* ordered Cd0.75Zn0.25Se [P-43m], Se antisite on the Zn site: the study of a defect in DD-RSH-CAM (with r²SCAN+rVV10's lattice and size correction) donor ionisation energy EC − ED calculated with DD-RSH-CAM 1.45 eV, DD-RSH-CAM acceptor transition level of the defect relative to the valence band maximum 2.07 eV, deepest defect level from the nearest band edge (DD-RSH-CAM) 0.77 eV
* Ta3O6N [Cm], Os on Ta's site: the study of a defect in DD-RSH-CAM (in r²SCAN's lattice) donor ionisation energy EC − ED calculated with DD-RSH-CAM 2.53 eV, DD-RSH-CAM acceptor transition level of the defect relative to the valence band maximum 2.61 eV